| compound | space group | case | theory | remark | result |
|---|---|---|---|---|---|
| HfZrO4 | Pc | Sr on Hf's site next to interstitial H, polar orthorhombic phase, Hf and Zr in alternate (001) planes, charge 0, spin 1/2, about C1 symmetry, nucleus: H with 1 O at 0.97 Å, 1 Zr at 2.42 Å, 1 Hf at 2.43 Å and 1 Sr at 2.81 Å, part of the defect, 3.95 Å from the atom with the most spin | HSE06 | this charge is never the stable one | A$_{iso}$(¹H) -0.04 MHz; axial component b of the ¹H hyperfine tensor (with A∥ = a + 2b) 0.93 MHz; spin density integrated over the atom's Voronoi cell 0.000 electrons |
| C | Fd-3m | Mg on C's site next to interstitial H, charge 0, spin 1/2, about Cs symmetry, nucleus: H with 1 C at 1.04 Å and 1 Mg at 1.56 Å, part of the defect, 2.41 Å from the atom with the most spin | DD-PBE0 on HSE06 geometries | - | A$_{iso}$(¹H) -1.49 MHz; axial component b of the ¹H hyperfine tensor (with A∥ = a + 2b) -3.40 MHz; spin density integrated over the atom's Voronoi cell 0.012 electrons |
| cubic Y$_2$O$_3$ | - | $\mathrm{H_{i}}$-$\mathrm{Hf_{Y}}$ pair, charge +1, spin 1/2, on the Y site with 6 O at a mean 2.28 Å, about C1 symmetry, nucleus: H with 6 O at 2.38 to 2.59 Å and 4 Y at 2.41 to 2.49 Å, part of the defect and with the most spin | HSE06 | this charge is never the stable one | A$_{iso}$(¹H) 1124 MHz; axial component b of the ¹H hyperfine tensor (with A∥ = a + 2b) 1.09 MHz; spin density integrated over the atom's Voronoi cell 0.624 electrons; spin-up minus spin-down s occupation in the atom's PAW sphere 0.301 electrons |
| hexagonal La$_2$O$_3$ | P-3m1 | $\mathrm{H_{i}}$-$\mathrm{Hf_{La}}$ pair, charge -1, spin 1/2, about Cs symmetry, nucleus: H with 1 Hf at 2.10 Å and 4 La at 2.53 to 2.90 Å, part of the defect, 5.99 Å from the atom with the most spin | HSE06 | a lower, rearranged state exists; the cell is far too small for this state | A$_{iso}$(¹H) 4.10 MHz; axial component b of the ¹H hyperfine tensor (with A∥ = a + 2b) 0.36 MHz; spin density integrated over the atom's Voronoi cell 0.002 electrons; spin-up minus spin-down s occupation in the atom's PAW sphere 0.001 electrons |